First-principles data

a-In–Ga–Zn–O with cation ratio In:Ga:Zn = 4:1:1, In atom (bonded to 6 O; 2.59 Å from the defect) at interstitial H (charge -1; as a hydroxyl; nearest metals In at 2.6 Å, In at 2.6 Å, Zn at 2.7 Å, In at 2.8 Å and In at 2.8 Å) / r²SCAN (remark: not checked against measurements; a learned potential made the glass; metals trap two of the electrons, and in HSE06 such forms are almost never as stable as charge +1; without the cell's charged background, about 0.2 eV higher per unit of positive charge; with the core hole its sign may differ) / In 1s binding energy shift without final-state effects, relative to the In average in the defect-free film: -0.26 eV / initial-state ΔBE(In 1s) vs. the same atom without the defect: -0.21 eV
S at the coincidence interface of Mo(110) with TiN(001), one solute atom per 0.84 nm², matched at 12:10 surface cells, rotated by 26.2°, TiN strained by -1.9% and -4.1% / r²SCAN (remark: not checked against measurements; an idealized interface, with no sites tried inside the TiN; the fracture surfaces are metastable) / surface segregation energy E_seg^surf relative to substitution in bulk Mo, solute on the Mo fracture surface (negative if bound): -5.18 eV
dissociation of adsorbed Rh(C2H5)F5 into adsorbed Rh(C2H4)F5 and H on Rh(111) / r2SCAN+rVV10//rev-vdW-DF2 (remark: this method puts whole depositions too far uphill; the energy of spin polarization is rev-vdW-DF2's; the slab's lower magnetic state isn't used) / ΔE_rxn (species adsorbed separately): -0.52 eV
zinc-blende GeSi (F-43m), V on Ge's site, ordered model, charge -1, 2 unpaired electrons, no free-carrier scattering, 1e20 defects/cm³ / HSE06 (partly with r2SCAN force constants) + T-matrix and Boltzmann transport (remark: the same calculation in r2SCAN missed its lab check on dopants that give free carriers; leaves out scattering by the defect's spin or reorientation; from a small supercell, whose images affect the defect strongly; the real, disordered material conducts heat much less well) / average inverse relaxation time for phonon-defect scattering at 0.5 THz (mass term only): 0.00084 ns⁻¹ / average inverse relaxation time for phonon-defect scattering at 1 THz (mass term only): 0.014 ns⁻¹ / average inverse relaxation time for phonon-defect scattering at 1.5 THz (mass term only): 0.078 ns⁻¹ / average inverse relaxation time for phonon-defect scattering at 2 THz (mass term only): 0.31 ns⁻¹ / average inverse relaxation time for phonon-defect scattering at 3 THz (mass term only): 3.9 ns⁻¹ / average inverse relaxation time for phonon-defect scattering at 4 THz (mass term only): 11 ns⁻¹
reaction Al(N(CH3)2)2(dmap)* → Al(N(CH3)2)(dmap)* + N(CH3)2* on Al/Ni-terminated NiAl(110), dmap: 1-dimethylamino-2-propoxide / r2SCAN+rVV10//rev-vdW-DF2 (remark: the same calculation in rev-vdW-DF2 missed its lab check) / E_TS − E_IS, with the adsorbed reactant as initial state: 0.48 eV / transition-state level on the energy profile, with the gas-phase reactant as zero: -2.19 eV
non-crystalline InGaZnO4 formed by cooling at 270 kelvin per picosecond, O atom (neighbours Ga at 1.83 Å (which has 4 O), Zn at 1.96 Å (4 O), In at 2.13 Å (6 O)), defect-free, quenched sample 1 / LAK ΔSCF on r2SCAN geometries (remark: not checked against measurements; a learned potential made the glass) / ΔE_B(O 1s) with respect to the pristine-film O average: -0.03 eV
a-SiOCN (11 at.% H, Si40O40N18C10H14 supercell), reaction Si-N + H2 → Si-H + H-N of one molecule with one Si-N bond, at one 1.71 Å bond picked as typical, with the attacked Si bonded to 1 O and 3 N, and the leaving N to 3 Si at angles of 117° and 135° to the bond / PBE0-D3(BJ) on r2SCAN+rVV10 geometries (remark: the glass is a bond-switching model; the attacked bond doesn't fully break; a higher saddle may lie on the way) / calculated supercell bandgap at the Γ point in the transition state: 6.04 eV
the gas-phase dissociation Ni(CO)2(CNMe) → Ni(CO)2 + CNMe, CNMe: methyl isocyanide / PBE0-D3(BJ)//ωB97X-D3(BJ) (remark: not checked against measurements) / bond dissociation energy (BDE) at 0 K: 1.60 eV
reaction NH2* + O* → NH* + OH* on Si-terminated CoSi2(111) / harmonic transition-state theory on RPBE//rev-vdW-DF2 / log₁₀(k_−1/s⁻¹), reverse step, per site with θ = 1 for each reacting adsorbate, T = 300 °C: 12.3
dissociation step Mo(NH2)F3(ad) → MoF3(ad) + NH2(ad) on β-Mo2N(001) with mixed Mo/N termination / harmonic transition-state theory on rev-vdW-DF2 (remark: this method missed its lab check on barriers) / 200 °C forward rate constant, log10(k/s⁻¹): 1.0 / 300 °C forward rate constant, log10(k/s⁻¹): 3.2 / 400 °C forward rate constant, log10(k/s⁻¹): 4.8 / log₁₀(k_−1/s⁻¹), reverse step, per site with θ = 1 for each reacting adsorbate, T = 300 °C: 8.7
gas-phase dissociative ionization e⁻ + CoCl2(NMe3) → CoCl2 + NMe3⁺ + 2 e⁻ / PBE0-D3(BJ)//ωB97X-D3(BJ) (remark: not checked against measurements) / thermodynamic energy threshold E_thr at 0 K: 8.86 eV
free pair of neutral carbon and titanium atoms, lowest electronic state found, classical scattering by the repulsive part of the potential, by centre-of-mass energy / scalar-relativistic PBE0 (remark: not checked against measurements) / momentum transfer cross-section σ_mt at a collision energy of 100 eV: 1.88 Å² / momentum transfer cross-section σ_mt at a collision energy of 300 eV: 1.09 Å² / momentum transfer cross-section σ_mt at a collision energy of 1000 eV: 0.474 Å² / momentum transfer cross-section σ_mt at a collision energy of 3000 eV: 0.188 Å²
Mo (molybdenum) (Im-3m, #229), F interstitial (F_i), most stable site, F next to 4 Mo, F taken from F2 gas / RPBE on rescaled r2SCAN geometries (remark: not checked against measurements) / dissolution energy neglecting zero-point vibrations: 1.98 eV / solution energy including r2SCAN zero-point energy: 2.04 eV
Sc-substituted wurtzite GaN (33.3% of all cation sites) with substitution limited to every second c-plane cation layer, stress-free, Ga32Sc16N48 cell, single domain / PBEsol (remark: the same calculation in r2SCAN+rVV10 missed its lab check) / piezo coefficient d33: 8.4 pm/V / piezo coefficient d31: -3.5 pm/V / piezo coefficient d15: -4.8 pm/V / substrate-clamped piezoelectric response d33,f along c: 5.13 pm/V
Si(110):Cl, reaction GeH4(g) + Cl* → H* + GeH3Cl(g) (exchange with a surface group; the two bonds swap partners) at a surface Si atom, 1.25 nm² cell / rev-vdW-DF2//r2SCAN+rVV10 (remark: not checked against measurements; includes the strain of a crowded layer) / activation barrier relative to the adsorbed state: 2.25 eV / TS energy vs. separated reactants: 2.08 eV / reverse reaction barrier relative to the adsorbed product state: 2.57 eV / effective energy barrier including the desorption step (largest climb from any state to any later state): 2.25 eV
AlY3C3 (Pmma, #51), r2SCAN structure, axes b < a < c / HSE06 + Boltzmann transport with a constant mean free path (remark: the same calculation in r2SCAN missed its lab check; without dispersion, so weakly bound layers or chains may lie too far apart; the mean Hall coefficient's sign depends on the scattering that is assumed; so anisotropic that a polycrystal's value can lie far from the mean) / ordinary R_H at 295 K (H ∥ a, low-field limit, negative if electron-like): 3.68 ×10⁻¹⁰ m³/C / initial slope dρ_H/dB of the ordinary Hall resistivity for B ∥ b at 295 K (negative if electron-like): 0.059 ×10⁻¹⁰ m³/C / initial slope dρ_H/dB of the ordinary Hall resistivity at 295 K for B ∥ c (negative if electron-like): -0.708 ×10⁻¹⁰ m³/C / 295 K ordinary Hall coeff. (low field, avg. over directions, − for electrons, + for holes): 1.01 ×10⁻¹⁰ m³/C
the transition state for diffusion of H into the Si-terminated C54-TiSi2(111) surface, axes a < b < c, 1.5 H atoms/nm², between its most stable site up to 2.15 Å deep and that 2.15 to 4.3 Å deep / rev-vdW-DF2 (remark: the clean surface is partly reconstructed) / vertical offset of H above the highest atoms of the clean substrate: -2.23 Å / H–Si nearest-neighbour distance: 1.77 Å / H–Ti nearest-neighbour distance: 1.77 Å / partial charge on H from Bader analysis: -0.56 e
oxidative addition RhH(CO)3(g) + HCl(g) → RhH2Cl(CO)3(g) / ωB97X-D3(BJ) / entropy of the singlet transition state relative to the separated reactants at 298 K and 1 bar: -136.3 J/(mol K) / change in zero-point energy on going from the free reactants to the singlet transition state: 2.4 kJ mol⁻¹
Nd-doped rutile TiO2 with 2 Nd replacing Ti and 1 O vacancy per 8 formula units, lowest arrangement found, stress-free, space group P1, the ideal rutile cell's axes a ≤ b / PBEsol on r2SCAN+rVV10 geometries (remark: not checked against measurements; the rutile cell is partly reconstructed) / mean Born effective charge Z*_aa of Ti: 4.73 e / site-averaged b-axis Born effective charge of titanium: 4.84 e / avg. Ti Born effective charge (BEC, cc component): 5.55 e / mean Born effective charge Z*_aa of Nd: 3.97 e / site-averaged b-axis Born effective charge of neodymium: 4.26 e / avg. Nd Born effective charge (BEC, cc component): 4.41 e
free pair of neutral antimony and lead atoms, lowest electronic state found, head-on collision, by centre-of-mass energy / scalar-relativistic LDA (remark: not checked against measurements; lacks spin-orbit coupling, which matters here) / turning-point distance for a collision energy of 1 eV: 2.020 Å / turning-point distance for a collision energy of 3 eV: 1.940 Å / turning-point distance for a collision energy of 10 eV: 1.777 Å / turning-point distance for a collision energy of 30 eV: 1.559 Å / turning-point distance for a collision energy of 100 eV: 1.286 Å
SiH2OCH3* → SiHOCH3* + H* on the Si-terminated NbSi2(10-12) surface / rev-vdW-DF2 (remark: this method missed its lab check; the surface itself rearranges) / E_TS − E_IS, with the adsorbed reactant as initial state: 0.35 eV
entrance-channel complex of the gas-phase MoOF4 + Si(OH)(OSiH3)3 → MoO(OH)F3 + SiF(OSiH3)3 reaction, singlet; second reactant: a molecular model of a lone silanol; surface modeled: silica / ωB97M-V//ωB97X-D3(BJ) (remark: not checked against measurements) / relative enthalpy at 298 K (vs. separated reactants): -76.5 kJ mol⁻¹
InAs (indium arsenide) (F-43m, #216), ISF lying in the (111) plane, under 2% compressive biaxial strain in the plane, repeated every 50 Å / r²SCAN (remark: not checked against measurements) / calculated band gap of the perfect crystal: 0.147 eV
an O vacancy holding one H in amorphous In-Ga-Zn oxide (In:Ga:Zn = 1:3:6), charge -1, with H bonded to Zn at 1.61 Å, Zn at 1.80 Å, and 2.60 Å from the nearest O / r²SCAN (remark: a learned potential made the glass; this method's wavenumbers just missed their lab check) / wavenumber of the stiffest harmonic H mode: 1578 cm-1 / Q_B(H): -0.43 e